DFT results

ordered CsMg0.5Cd0.5Br3 (P-3m1) / r2SCAN / calculated energy band gap: 3.92 eV
Cs5Ca2As3 (I4/mmm) / AM05 / heat of formation: -0.68 eV atom⁻¹
face-centered cubic nickel / PBE / net magnetic moment μ: 0.65 μB/atom [lab value: saturation moment per atom = 0.606 μB (extrapolated to 0 K)]
ZrWSe2Te2 (P3m1), Sb substituting for Zr, 1 in 4 / rev-vdW-DF2 / lattice parameter a: 3.551 angstrom / lattice parameter c: 13.82 angstrom / average bond length at the dopant site (6 nearest neighbors): 2.972 angstrom / per-atom volume change ΔV/V_0: 0.504 %
bismuth(III) sulfide (Bi2S3) (R-3m), sheet, 2-layer stack / PBE+D3 / calculated energy band gap: 0.70 eV [lab value: bulk Bi2S3 (Pnma): band gap = 1.3 eV (298 K)]
Fe4Co6MnPdNi4 (Fmmm) / AM05 / net magnetic moment μ: 1.62 μB/atom
γ-MoC (P-6m2), (11-20) surface, 5.8 Å film / PBE / mean NN distance: 2.091 angstrom / distance between the top and bottom atomic planes of the slab: 4.157 angstrom / shortest interatomic distance d_min: 2.029 angstrom
dihafnium sulfide (Hf2S) (P6_3/mmc), Se substituting for S (Se_S), 1/8 substitution / PET-OMat-S (machine-learned potential) / substitution energy E_sub: 0.84 eV
beta-gallium(II) sulfide / PBE+D3(BJ) / heat of formation: -0.73 eV atom⁻¹ [lab value: formation enthalpy = -209.2 kJ/mol (298.15 K)]
C40 niobium disilicide / PBEsol / lattice parameter a: 4.769 angstrom / lattice parameter c: 6.568 angstrom / calculated density: 5.741 g cm⁻³ / mean NN distance: 2.571 angstrom / shortest interatomic distance d_min: 2.555 angstrom [lab value: a = 4.785, c = 6.576 Å (CrSi2 type (C40), X-ray diffraction), density = 5.54 g/cm³ (C40)]
RbNaHI (P4mm), Te substituting for I, 12.5% Te / PBE / calculated maximum gap around the Fermi energy: 3.114 eV / calculated energy gap between occupied and unoccupied states: 0.000 eV
InGaSSe (R3m), sheet, 2 layers / MACE-MPA-0+D3(BJ) (machine-learned potential) / energy of cleavage: 0.34 J/m2